Calculated properties

formula	space group	functional	remark	mean electron mass [m_e]
Na₃BiS₄	I4̄3m, cubic	GGA-PBEsol	-	0.55
MnHfO₃	R3̄, rhombohedral	vdW-DF-cx	doubtful	3.17
ordered SrCaCdAsSb₀.₅P₀.₅	Cm, monoclinic	HISS+SOC	-	0.15
Fe₃Ti₂Si	P3̄m1, trigonal	DFT-LDA	doubtful	0.60
Hg3Sb2Cl2	P-1	HSE06+D3(BJ)	-	0.11
ZrTeS4	C2/m	OFR2	-	0.27
CsK₂P	Fm3̄m, cubic	DFT-LDA	-	0.36
LiCdPTe4	I-4	GGA-PBEsol	-	0.69
GaBiTeSe	Cm, monoclinic	r²SCAN	doubtful	0.15
Li₆Cl₂IBr₃	P1, triclinic	GGA-PBEsol	-	0.42
ordered InTa₀.₅Nb₀.₅O₄	P2, monoclinic	HSE	-	1.11
NiGeF6	R-3	HISS	-	1.81
Ba₂Ta₂O₇	C2/m, monoclinic	GGA-PBEsol	doubtful	1.74
Al₃PAs₂	Imm2, orthorhombic	GGA-PBEsol	doubtful	0.31
CaCdZnS₃	Cm, monoclinic	MS0	-	0.26
Au₂CdI₄	P4̄2m, tetragonal	TASK	-	0.27